| crystal | symmetry | system | method | remark | result |
|---|---|---|---|---|---|
| Ti₃Nb₃Ge₄ | Amm2, #38 | (001) in-plane biaxial strain of +1% | DFT-PBEsol | - | density of states within about 0.2 eV of the Fermi level 0.409 states/eV per atom; energy relative to the unstrained cell 2.796 meV/atom; mean in-plane stress, positive in tension 2.899 GPa |
| YCu₄Al₂ | I4/mmm, #139 | (001) in-plane biaxial strain of -3.6% | DFT-r2SCAN | - | density of states within about 0.2 eV of the Fermi level 0.358 states/eV per atom; energy relative to the unstrained cell 38.98 meV/atom; mean in-plane stress, positive in tension -12.34 GPa |
| MnPdS₂ | R-3m, #166 | - | DFT (LDA) | - | density of states within about 0.2 eV of the Fermi level 0.566 states/eV per atom; mean Fermi velocity 3.039 10⁵ m/s; spin polarisation near the Fermi level 42.94 %; largest spin moment on one atom 1.840 μB; magnetocrystalline anisotropy (positive for an easy axis) -0.088 meV/atom; magnetocrystalline anisotropy per volume (positive for an easy axis) -0.925 MJ/m³ |
| SrHg2InBi | C2/m | - | PBEsol+D3(BJ) | doubtful | density of states within about 0.2 eV of the Fermi level 0.241 states/eV per atom |
| TaCo | P2₁/m, #11 | - | AM05 | - | density of states within about 0.2 eV of the Fermi level 0.530 states/eV per atom; mean Fermi velocity 2.636 10⁵ m/s |
| CoNiGeSi | Pm, #6 | (001) in-plane biaxial strain of +0.5% | DFT (LDA) | - | density of states within about 0.2 eV of the Fermi level 0.352 states/eV per atom |
| ordered Zr₀.₅Ti₀.₅Te₂ | P2/m, #10 | +2.4% biaxial strain parallel to (100), zero out-of-plane strain | r2SCAN+D3(BJ) | doubtful: the average over energy may be far from the value at the Fermi level itself, and can even change the other way | density of states within about 0.2 eV of the Fermi level 0.318 states/eV per atom |
| VIrCoGa | F-43m | - | DFT-PBEsol | - | density of states within about 0.2 eV of the Fermi level 0.578 states/eV per atom; mean Fermi velocity 1.758 10⁵ m/s; spin polarisation near the Fermi level 91.36 %; largest spin moment on one atom 1.379 μB |
| HfWZr₂Si₄ | Pmm2, #25 | constrained to the HfWTi₂Si₄ lattice | DFT (LDA) | - | density of states within about 0.2 eV of the Fermi level 0.511 states/eV per atom |
| Ti₃Cu | Pm-3m, #221 | - | WC | - | density of states within about 0.2 eV of the Fermi level 1.670 states/eV per atom; mean Fermi velocity 1.658 10⁵ m/s |
| HfTaNbWC₄ | Cm, #8 | under uniaxial strain of -1.5% in the [001] direction | DFT-PBEsol | - | density of states within about 0.2 eV of the Fermi level 0.308 states/eV per atom; energy relative to the unstrained cell 3.961 meV/atom; uniaxial stress, positive in tension -7.677 GPa |
| Nb₈Ru | I4/mmm, #139 | under uniaxial strain of -0.5% in the [100] direction | DFT-r2SCAN | - | density of states within about 0.2 eV of the Fermi level 0.949 states/eV per atom; energy relative to the unstrained cell 0.280 meV/atom; uniaxial stress, positive in tension -0.927 GPa |
| PbSi₂C₂ | R3m, #160 | - | TM | - | density of states within about 0.2 eV of the Fermi level 0.190 states/eV per atom |
| Ta2W5 | R-3m | - | r2SCAN+D3(BJ)-ATM+SOC | - | density of states within about 0.2 eV of the Fermi level 0.344 states/eV per atom |
| CrCo₄Ga₃ | P4/mmm, #123 | at 8 GPa | DFT-HSE06 | - | density of states within about 0.2 eV of the Fermi level 0.323 states/eV per atom; spin polarisation near the Fermi level 3.89 %; largest spin moment on one atom 1.861 μB |
| Hf₂Mg₂C | R-3m, #166 | - | DFT-PBEsol | - | density of states within about 0.2 eV of the Fermi level 0.422 states/eV per atom |
| ordered AlP₀.₅As₀.₅ | P4/mmm, #123 | - | DFT-r2SCAN | - | density of states within about 0.2 eV of the Fermi level 0.309 states/eV per atom; mean Fermi velocity 5.667 10⁵ m/s |
| MgSc₂Ir | P4/mmm, #123 | +1% biaxial strain parallel to (110), zero out-of-plane strain | vdW-DF-C09 | - | density of states within about 0.2 eV of the Fermi level 0.621 states/eV per atom; mean Fermi velocity 3.871 10⁵ m/s; energy relative to the unstrained cell 2.252 meV/atom; mean in-plane stress, positive in tension 1.631 GPa |
| NiPdSi | P4/nmm | - | MS-B86bl | - | density of states within about 0.2 eV of the Fermi level 0.418 states/eV per atom |
| Ti₂GaC | R3m, #160 | - | N12 | - | density of states within about 0.2 eV of the Fermi level 0.355 states/eV per atom; mean Fermi velocity 4.062 10⁵ m/s |
| Fe₅CoPd₂Ni₂ | P4/mmm, #123 | - | DFT-PBEsol | - | density of states within about 0.2 eV of the Fermi level 0.870 states/eV per atom; spin polarisation near the Fermi level -59.49 %; largest spin moment on one atom 2.883 μB |
| TiFe₂Al | P4/mmm, #123 | (100) in-plane biaxial strain of -2.25% | DFT-r2SCAN | - | density of states within about 0.2 eV of the Fermi level 0.746 states/eV per atom; mean Fermi velocity 2.219 10⁵ m/s; spin polarisation near the Fermi level -75.93 %; largest spin moment on one atom 0.603 μB; energy relative to the unstrained cell 12.13 meV/atom; mean in-plane stress, positive in tension -7.970 GPa |
| InMn₂Rh₃ | P4/mmm, #123 | under uniaxial strain of +1.6% in the [001] direction | PBEsol+SOC | - | density of states within about 0.2 eV of the Fermi level 0.631 states/eV per atom; largest spin moment on one atom 3.418 μB; largest orbital moment on one atom, in size 0.028 μB |
| Ru₃CuGa₄ | R-3m, #166 | - | WC | - | density of states within about 0.2 eV of the Fermi level 0.275 states/eV per atom |
| Sc₆C | P-31m, #162 | - | DFT-HSE06 | - | density of states within about 0.2 eV of the Fermi level 0.952 states/eV per atom; shear modulus (Hill average) 29.49 GPa; Young's modulus (Hill average) 76.09 GPa; elastic constant C11 122.7 GPa; elastic constant C12 46.97 GPa; elastic constant C13 14.60 GPa |
| NbSnS₂Se₂ | P-3m1, #164 | (0001) in-plane biaxial strain of +1% | vdW-DF-cx | - | density of states within about 0.2 eV of the Fermi level 0.394 states/eV per atom |
| AgRu | P4/mmm, #123 | - | AM05 | - | density of states within about 0.2 eV of the Fermi level 1.396 states/eV per atom; mean Fermi velocity 3.703 10⁵ m/s; largest spin moment on one atom 0.000 μB |
| CoSnBi | R-3m, #166 | - | r2SCAN+rVV10 | - | density of states within about 0.2 eV of the Fermi level 0.586 states/eV per atom |
| USn | I4₁/amd, #141 | - | DFT-r2SCAN | doubtful: the cell isn't fully relaxed | density of states within about 0.2 eV of the Fermi level 1.806 states/eV per atom; mean Fermi velocity 1.880 10⁵ m/s; spin polarisation near the Fermi level 64.58 %; largest spin moment on one atom 2.693 μB |
| ReB₃ | R-3m, #166 | (0001) in-plane biaxial strain of +1.5% | SCAN | - | density of states within about 0.2 eV of the Fermi level 0.326 states/eV per atom |
| PdPtSi2 | P4mm | +1% uniaxial strain along [100], other dimensions held | SOGGA | - | density of states within about 0.2 eV of the Fermi level 0.187 states/eV per atom; mean Fermi velocity 7.337 10⁵ m/s; energy relative to the unstrained cell 0.989 meV/atom; uniaxial stress, positive in tension 2.351 GPa |
| Cd2Zn3Ga3 | R32 | +1% biaxial strain in the (0001) plane | DFT-PBEsol | doubtful | density of states within about 0.2 eV of the Fermi level 0.343 states/eV per atom; energy relative to the unstrained cell 0.434 meV/atom |